DFT results

| Formula | Space group | Functional | λ at the reflectance dip [nm] | Reflectivity at the bottom of the spectral dip [%] |
|---|---|---|---|---|
| Ca2Zn7Al | P-4m2 | r2SCAN | 430 | 49 |
| LaNiPO | P4/nmm | r2SCAN | 570 | 25 |
| La3Ge3Si2 | Cmcm, orthorhombic | r2SCAN | 440 | 44 |
| EuGa4 | I4/mmm | r2SCAN | 650 | 57 |